Calculated properties

## Pt3Bi4Te2 (P31m)
r²SCAN+D4 results
magnetic moment: 0.0 μ_B/atom

## CaLaPd2In4 (Amm2, no. 38)
r2SCAN meta-GGA results
B0: 72 GPa

## Cd2SiS4 (I-4, no. 82)
HSE06 hybrid DFT results
average volume per atom: 24 Å³ per atom

## ZnAu2SiO4 (Pc, no. 7)
r2SCAN meta-GGA results
modulus of elasticity in shear: 23 GPa
E-modulus: 63 GPa

## CdC4HO4N3·2H2O (P21/c), (100) surface
r²SCAN+rVV10 results
ionization potential (IP): 7.7 eV

## GaAsSe3 (Cmc21, no. 36)
rev-vdW-DF2 results
heat of formation: -0.3 eV atom⁻¹

## CrMn2AlB4 (Pmmm), no spin
r2SCAN meta-GGA results
heat of formation: -0.3 eV atom⁻¹

## IrGe (010) surface (Pnma, no. 62)
GGA-PBEsol results
specific surface energy: 1.8 J/m^2

## Sr8As5I (I-4, no. 82)
DD-r²SCANH with spin-orbit coupling results
smallest vertical gap relative to the band gap Eg, both from DD-r2SCANH: 0.00 eV

## Ta2CuGa3 (10-10) surface (P63/mmc, no. 194)
r2SCAN meta-GGA results
specific surface energy: 1.8 J/m^2

## NaAsTeO6 (P-31c, no. 163)
HSE06 hybrid DFT results
calculated band gap: 4.8 eV

## Sr3CdO4 (Pm-3m, no. 221)
r²SCAN+rVV10 results
average volume per atom: 16 Å³ per atom

## Cu2CdSnTe4 (001) surface (I-42m, no. 121)
r²SCAN+rVV10 results
depth of the conduction band minimum below the vacuum level in semilocal DFT: 4.50 eV
ionization potential (semilocal DFT): 4.68 eV

## GaAlSbAs (R3m), interstitial S
the study of a defect (r²SCAN, against HSE06's band edges) results
E_f(defect) at EF = (EV + EC)/2 for the most favorable chemical potentials: 2.18 eV
interstitial E_f at EF = Eg/2 (elemental chemical potential): 0.65 eV

## InAl2Sb3 (13-3) surface (Cc, no. 9)
r²SCAN+rVV10 results
specific surface energy: 0.7 J/m^2

## Sc3TaO7 (Amm2, no. 38)
r2SCAN meta-GGA results
ρ: 5.57 g/cc
signed distance to the hull of all other phases (positive above): 136 meV per atom
crystal binding energy relative to isolated atoms: 7.15 eV atom⁻¹

## stibnite Sb2S3 (Pnma)
DD-RSH-CAM with spin-orbit coupling results
calculated Eg^dir − Eg (DD-RSH-CAM): 0.09 eV

## Ta2Ru3Sn2 (R3m)
r2SCAN meta-GGA results
average volume per atom: 17 Å³ per atom

## Ru5Si3 (Pbam), (041) surface
r2SCAN meta-GGA results
specific surface energy: 2.2 J/m^2

## ThTcGe2 (Pnma), (101) surface
r²SCAN+rVV10 results
work function φ: 3.9 eV

## Li2InAlTe4 (I-4, no. 82)
r²SCAN+rVV10 results
heat of formation: -0.8 eV atom⁻¹

## Sr7Cu16VO24 (P1, no. 1)
r²SCAN+U results
remark: the magnetic order is undecided
magnetic moment: 0.1 μ_B/atom

## ScAl2Ge2 (P-3m1, no. 164)
r2SCAN meta-GGA results
average volume per atom: 19 Å³ per atom

## La8Ga7SbO24 (P-1, no. 2), nonmagnetic calculation
HSE06 hybrid DFT results
calculated band gap: 3.3 eV